Simulation summary

* Ba<sub>2</sub>Mg<sub>3</sub>Si<sub>4</sub> [C2/m], (20-1) surface, terminated by Mg over Si and 2 Si: r²SCAN work function Φ 3.22 eV
* YCuSe2 [P2/m], Zr on Y's site, site 1f at 0 0.5 0.5: r²SCAN with HSE06 band edges ε(+/0) − E<sub>v</sub> 1.45 eV, donor ionization energy (+/0) 0.15 eV
* SrSiO<sub>3</sub> [P-1]: r²SCAN shortest Si–O bond length 1.60 Å, shortest Sr–O bond length 2.45 Å
* Ba<sub>2</sub>In<sub>5</sub>P<sub>5</sub> [Pnma], (100) surface, terminated by Ba over Ba and P, from the bulk band edges: HSE06 ionisation energy 2.29 eV
* ZnTa<sub>2</sub>O<sub>6</sub> [Pbcn], O self-interstitial (O<sub>i</sub>), growth conditions giving the lowest defect formation energy: r²SCAN with HSE06 band edges (remark: further charges may be stable) E<sub>f</sub>(q = +3, E<sub>F</sub> = E<sub>VBM</sub>) -0.22 eV, E<sub>f</sub>(q = +2, E<sub>F</sub> = E<sub>VBM</sub>) 0.67 eV, E<sub>f</sub>(q = +1, E<sub>F</sub> = E<sub>VBM</sub>) 1.73 eV, E<sub>f</sub>(q = 0, E<sub>F</sub> = E<sub>VBM</sub>) 3.13 eV, E<sub>f</sub>(q = -1, E<sub>F</sub> = E<sub>VBM</sub>) 6.19 eV, E<sub>f</sub>(q = -2, E<sub>F</sub> = E<sub>VBM</sub>) 8.69 eV
* cubic InN, Zr dopant on an In site (ZrIn): HSE06 (remark: further charges may be stable) ε(+/0) − E<sub>v</sub> 0.47 eV, donor ionization energy (+/0) 0.00 eV
* ordered CaI<sub>1.5</sub>Cl<sub>0.5</sub> [C2/m]: r²SCAN+rVV10 V/N 38.2 Å3/atom
* Ag [Fm-3m], (111) surface, ending in Ag over Ag: r²SCAN scalar surface stress ½ Tr f (positive if tensile) 1.2 N/m
* Sr<sub>2</sub>Bi<sub>2</sub>Ti<sub>2</sub>OF<sub>2</sub> [I4/mmm], neutral F vacancy (VF), F-rich: r²SCAN formation energy before relaxation 6.63 eV, change in total magnetic moment 0.3 μ_B
* La<sub>3</sub>CuSiSe<sub>7</sub> [P6<sub>3</sub>], La vacancy (VLa): r²SCAN+rVV10 with HSE06 band edges (remark: further charges may be stable) no. of unpaired electrons for defect charge +1 0.00, no. of unpaired electrons for defect charge -2 1, no. of unpaired electrons for defect charge -3 0.00
* Y<sub>3</sub>Ag<sub>4</sub>Sn<sub>4</sub> [Immm], (001) surface, terminated by half a plane of Y over YSn<sub>2</sub>: r²SCAN work function Φ 2.89 eV
* Sn<sub>2</sub>H<sub>3</sub>CPO<sub>3</sub>Cl<sub>2</sub> [P-1], (01-1) surface, terminated by SnH over Cl: r²SCAN+rVV10 shift of the outer H atoms toward the vacuum, relative to the slab midplane 0.08 Å, shift of the outer Sn atoms toward the vacuum, relative to the slab midplane -0.10 Å